Simulation summary

gaseous CO2, name: carbon dioxide by B2GP-PLYP-D3(BJ)//ωB97X-D3(BJ) → vertical ionization energy 14.00 eV, adiabatic ionization potential 13.90 eV
gaseous WF5(SMe), name: pentafluoro(methanethiolato)tungsten by PBE0-D3(BJ)//ωB97X-D3(BJ) (remark: not checked against measurements) → vertical ionization energy 10.29 eV, adiabatic ionization potential 9.35 eV, VEA 2.55 eV, adiabatic electron affinity Eea 3.02 eV, vertical detachment energy of the anion 3.43 eV
gaseous SiH3(dmae), name: (2-dimethylaminoethoxy)silane by CCSD(T)//ωB97X-D3(BJ) (remark: not checked against measurements) → vertical ionization energy 8.85 eV, adiabatic ionization energy (rearranged cation) 7.59 eV
gaseous Co(SiH3)(CO)4, name: tetracarbonyl(silyl)cobalt by PBE0-D3(BJ)//ωB97X-D3(BJ) (remark: not checked against measurements; the double hybrid and the other functionals disagree) → vertical ionization energy 8.69 eV, adiabatic ionization potential 7.89 eV, VEA 0.27 eV, adiabatic electron affinity Eea 1.01 eV, vertical detachment energy of the anion 2.04 eV
gaseous GeH3(iPr), name: isopropylgermane by r²SCAN-D4//ωB97X-D3(BJ) (remark: not checked against measurements) → vertical ionization energy 9.74 eV, adiabatic ionization potential 8.75 eV
gaseous c-C2H4O, name: ethylene oxide by PBE0-D3(BJ)//ωB97X-D3(BJ) → vertical ionization energy 10.51 eV, adiabatic ionization potential 10.32 eV
gaseous Ni(acac)2, name: bis(acetylacetonato)nickel by ωB97M-V//ωB97X-D3(BJ) (remark: not checked against measurements; far from the other functionals; a ground state's spin is unsure; spin-contaminated) → vertical ionization energy 8.03 eV
gaseous PtH2, name: platinum dihydride by CCSD(T)//ωB97X-D3(BJ) (remark: not checked against measurements) → vertical ionization energy 9.22 eV, adiabatic ionization potential 9.22 eV, VEA 0.47 eV, adiabatic electron affinity Eea 0.84 eV, vertical detachment energy of the anion 1.86 eV
gaseous BCl2(NEt2), name: dichloro(diethylamino)borane by r²SCAN-D4//ωB97X-D3(BJ) (remark: this method's mean absolute error is over its lab check's limit) → vertical ionization energy 8.95 eV
gaseous V(O)H2, name: dihydridooxovanadium by r²SCAN-D4//ωB97X-D3(BJ) (remark: not checked against measurements) → vertical ionization energy 9.33 eV, adiabatic ionization energy (rearranged cation) 7.68 eV, VEA 1.06 eV, adiabatic electron affinity Eea 1.80 eV, vertical detachment energy of the anion 2.07 eV
gaseous MoOClI, name: chloroiodooxomolybdenum by B2GP-PLYP-D3(BJ)//ωB97X-D3(BJ) (remark: not checked against measurements) → vertical ionization energy 9.07 eV, adiabatic ionization potential 8.62 eV, adiabatic electron affinity Eea 2.16 eV
gaseous Zn(OAc), name: (acetato)zinc by r²SCAN-D4//ωB97X-D3(BJ) (remark: not checked against measurements) → vertical ionization energy 8.29 eV, adiabatic ionization potential 8.09 eV, VEA 1.28 eV, adiabatic electron affinity (rearranged anion) 1.68 eV, vertical detachment energy of the rearranged negative ion 2.41 eV